Computed values

Crystal  Symmetry  Case  Functional  Remark  Ionization energy [eV]  measured
Pb6S5Se  C2/m, no. 12  (100) slab, 12.8 Å film  RPBE  -  4.4  -
ordered Ga0.6Al0.4As  Imm2, no. 44  (100) slab, 6.1 Å film  PBE0@PBE  -  5.9  -
Ca3S2Se  P-6m2, no. 187  (11-20) slab, 4.0 Å film  HSE06@PBE  -  5.9  -
zinc blende Si0.5Ge0.5  -  (110) slab, 5.9 Å film, hydrogen-capped  HSE06@PBE  -  5.0  -
α-aluminium oxide  R-3c, no. 167  (10-11) slab, 9.9 Å film  PBEsol  -  7.1  -
CdI2-type magnesium diiodide  -  freestanding sheet, 1 layer  r2SCAN+D3(BJ)  -  6.7  -
wurtzite indium(III) arsenide  P6_3mc, no. 186  (10-10) slab, 7.5 Å film  RPBE  -  4.9  InAs (F-43m): ionisation energy = 5.3 eV (photoemission threshold)
Al5InSb6  P31m, no. 157  (10-10) slab, 13.1 Å film  r²SCAN  -  5.1  -
ferroelectric LN  -  (11-20) slab, 5.2 Å film  WC  -  6.3  -
PbS2Sn  R-3m, no. 166  (10-10) slab, 7.3 Å film  HSE06  -  5.4  -
ZnWO4  P2/c  (001) surface, 7.5 Å film  HSE06@PBE  -  8.8  -
In5GaTe2Se4  -  sheet  HSE06@PBE  doubtful  5.9  -
CdInO4Sc  R3m, no. 160  (11-20) slab, 3.5 Å film  r²SCAN  -  6.2  -
Al2As2GaP  Cm, no. 8  (010) slab, 4.0 Å film  MS2  -  5.9  -
Cd3S2Se  P-3m1  (11-20) surface, 7.7 Å film  r²SCAN  -  5.4  -
tetragonal AGS  -  (110) slab, 6.1 Å film  HSE06@PBE  -  6.8  -